At the LDA level, a nanosheet of TeSe2 (C2) (1 monolayer) shows an electron affinity of 4.0 eV.